formula, symmetry, method, result
orthorhombic BaAg3 intermetallic, Pmmn, r2SCAN meta-GGA, R(450 nm) 61 %; R(550 nm) 64 %; R(633 nm) 69 %; R(650 nm) 69 %
rhombohedral francium yttrium sulfide (FrYS2), R-3m, r2SCAN+rVV10, VB1–VB2 splitting 0.00 eV
CaHfCl6, P-31c, r2SCAN+rVV10, E_form -2.4 eV atom⁻¹
Mg3Au2Zn2, Cmmm, r2SCAN meta-GGA, unscreened free-electron (Drude) plasma energy 7.40 eV; smallest principal Drude plasma energy ħω_p 6.07 eV; lowest-energy plasmon 10.48 eV; LSPR quality factor −ε′/ε″ (λ = 633 nm) 1.4; solar absorptance of an opaque sample 18 %; daylight transmission at 10 nm thickness 23 %
Heusler Co2FeIn, Fm-3m, r2SCAN meta-GGA, calculated bandgap 0.0 eV
Fe6CoIr, Cmmm, r2SCAN meta-GGA, unscreened free-electron (Drude) plasma energy 4.96 eV; smallest principal Drude plasma energy ħω_p 4.76 eV; lowest-energy plasmon 15.72 eV; LSPR quality factor −ε′/ε″ (λ = 633 nm) 0.06; solar absorptance of an opaque sample 39 %; daylight transmission at 10 nm thickness 22 %
Ni6GaAl3, P21/m, r2SCAN meta-GGA, average Bader charge of Ni -1.01 e; average Bader charge of Ga 0.31 e; average Bader charge of Al 1.93 e
CaTi2WO8, C2/m, r2SCAN meta-GGA, mean Ca Bader volume 11.2 Å³; mean Ti Bader volume 7.6 Å³; mean W Bader volume 8.6 Å³; mean O Bader volume 13.7 Å³